formula; symmetry; functional; result
Sr2Ac3N3H4; I4/mmm; r2SCAN; "minimum VB1–VB2 splitting over states near the VBM 0.00 eV; hole effective mass in the lightest direction 0.53 m_e; depth of the highest opposite-spin valence state below the valence band maximum 0.00 eV; splitting between the top two valence bands at the VBM 0.00 eV"
Sr2MgH4F2; I4/mmm; r2SCAN; "minimum VB1–VB2 splitting over states near the VBM 1.37 eV; hole effective mass in the lightest direction 0.90 m_e; highest hole effective mass in any crystal direction 1.08 m_e; depth of the highest opposite-spin valence state below the valence band maximum 0.00 eV; splitting between the top two valence bands at the VBM 1.53 eV"
Ag2Zn2SiO5; C2; r2SCAN; "minimum VB1–VB2 splitting over states near the VBM 0.07 eV; hole effective mass in the lightest direction 4.20 m_e; highest hole effective mass in any crystal direction 8.48 m_e; depth of the highest opposite-spin valence state below the valence band maximum 0.00 eV; splitting between the top two valence bands at the VBM 0.33 eV"
Ca2InGa2GeSi2O12F; P21/m; r2SCAN; "minimum VB1–VB2 splitting over states near the VBM 0.00 eV; hole effective mass in the lightest direction 5.84 m_e; splitting between the top two valence bands at the VBM 0.09 eV"